a free-standing (100) film of 6 cation layers cut from polar orthorhombic (Pca21) ZrO2 (polar axis c, 1×2 cell, bare, doped with 2 Nd for Zr and 1 O vacancy per 51 Å² cell, dopants in the outermost cation layer) was studied in PBEsol on r2SCAN+rVV10 geometries (remark: not checked against measurements; the doped film is only metastable), where its Nd solution energy with hexagonal Nd2O3 as source and monoclinic ZrO2 as sink equals -0.166 eV per Nd and its vacuum-level offset of the doped film minus that of the undoped film (dopant-side face relative to the opposite face) equals -1.50 eV.